First-principles data

the aqueous cleavage of the Sn-O bond of Sn(OH)3-OSn(OH)3 (a cluster model of SnO2) by F⁻, 3 further explicit waters, etchant at 1 mol/L, a path on which the metal first binds the new group by ωB97M-V/SMD//B3LYP-D4 (remark: this method missed its lab check; the change with temperature is unreliable; another path, with a much lower barrier, may be taken instead; the metal has fewer neighbors than in many solids, so may react far more easily than its film; the metal may hold too few waters; ωB97M-V's barriers on metals are below measured ones; forms with a further bridge, which can be much lower, were left out) => Gibbs free energy of activation ΔG‡ at 80 °C for the greatest climb from the reactants or any previously reached minimum 36.0 kJ/mol, common logarithm of the transition-state theory (TST) rate per bond per second in 1 molar etchant at 80 °C 7.5
the gas-phase dissociation IrCl3Br⁺ → IrCl2Br⁺ + Cl by ωB97M-V//ωB97X-D3(BJ) (remark: not checked against measurements; a ground state's spin is unsure) => reaction energy for dissociation at 0 K 2.41 eV
clean tungsten (110) surface, tetrakis(dimethylamido)hafnium adsorbed on a full inhibitor layer of benzotriazole (bound by benzotriazole → C6H5N3*; 2.0 per nm²), 1.48 nm² surface unit cell, gas-phase pressure of 10 Pa by transition-state theory on r2SCAN+rVV10 (remark: not checked against measurements; with estimated vibrations) => log₁₀ of the equilibrium fractional surface coverage of the undissociated molecule at 250 °C, reactions excluded -5.3
Mo(cyclo[CCHCHCHCH])(CH<sub>2</sub>CHCH<sub>2</sub>)(CO)<sub>2</sub>* on the Mo(111) surface by rev-vdW-DF2 (remark: this method missed its lab check; some starts fell apart, so it may be short-lived) => E<sub>f</sub> (vs. Mo(s), CH<sub>4</sub>(g), H<sub>2</sub>O(g), H<sub>2</sub>(g)) 8.08 eV
InGaZnO4 (P2/m), Os on Ga's site, Ga and Zn ordered in rows, charge +2, spin 1/2, about Cs symmetry, nucleus: O with 1 Os at 1.98 Å and 3 In at 2.25 to 2.28 Å, 1.98 Å from the atom with the most spin by DD-PBE0 on HSE06 geometries => isotropic hyperfine parameter a for ¹⁷O -3.02 MHz, ¹⁷O axial hyperfine parameter b with A∥ = a + 2b -9.67 MHz, ¹⁷O NQCC -3.74 MHz, net unpaired spin inside the atomic Voronoi polyhedron 0.058 electrons
AlH(CH<sub>3</sub>)<sub>2</sub> + TaI<sub>5</sub> → AlH(CH<sub>3</sub>)<sub>2</sub>I + TaI<sub>4</sub> reaction with all species adsorbed on Al-terminated Al<sub>3</sub>Ta(110) by r2SCAN+rVV10//rev-vdW-DF2 (remark: the same calculation in rev-vdW-DF2 missed its lab check; only an estimate, as no saddle converged) => barrier height from the separately adsorbed reactants 0.71 eV
Cl-terminated Si(111), reaction GeCl2(g) + Cl* → GeCl3* (insertion in a surface bond) at a surface Si atom, simulation cell of area 1.15 nm² by transition-state theory on RPBE//r2SCAN+rVV10 (remark: not checked against measurements) => log10 of the pseudo-first-order rate constant (s⁻¹) for reaction of a free site with the gas at 1 Torr and 400 °C -16.9, log10 of the pseudo-first-order rate constant (s⁻¹) for reaction of a free site with the gas at 1 Torr and 600 °C -12.8, log10 of the pseudo-first-order rate constant (s⁻¹) for reaction of a free site with the gas at 1 Torr and 800 °C -10.2, log10 of the pseudo-first-order rate constant (s⁻¹) for reaction of a free site with the gas at 1 Torr and 1000 °C -8.4
atomic C adsorbed on Al/Rh-terminated RhAl(110) by rev-vdW-DF2 (remark: this method missed its lab check) => formation energy relative to CH<sub>4</sub>(g) and H<sub>2</sub>(g) 2.84 eV
amorphous Si<sub>30</sub>B<sub>8</sub>O<sub>72</sub> (borosilicate glass, 4 B : 15 Si), one Ar atom, transition state at the bottleneck of one cell, in a ring of 7 Si, 1 B and 8 O atoms, centered 1.94 Å from the nearest atom of the unperturbed glass, shortest contact Ar–O 2.65 Å by r2SCAN+rVV10 (remark: the glass is a bond-switching model) => highest harmonic frequency of the guest (host atoms fixed) 250 cm^-1, harmonic wavenumber ν̃ of the 2nd highest guest mode in a rigid glass matrix 150 cm^-1
β-ZrF4(-111), reaction Zr* + F* + HNMe2(g) → Zr(NMe2)* + HF(g) at a top Zr atom (originally bonded to 6 F), 1.80 nm² cell by ωB97M-V//r2SCAN+rVV10 (remark: not checked against measurements) => reaction energy for uptake of the ligand 0.81 eV
gas-phase dissociative ionization e⁻ + Sn(allyl)2 → Sn(allyl)⁺ + allyl + 2 e⁻ by PBE0-D3(BJ)//ωB97X-D3(BJ) (remark: not checked against measurements) => 0 K thermochemical limit for the reaction 8.11 eV
Bi<sub>5</sub>HfLa<sub>3</sub> (P6<sub>3</sub>/mcm), r2SCAN-relaxed structure by HSE (remark: without dispersion, so weakly bound layers or chains may lie too far apart) => ⟨v<sub>F</sub>⟩ 8.38 ×10⁵ m/s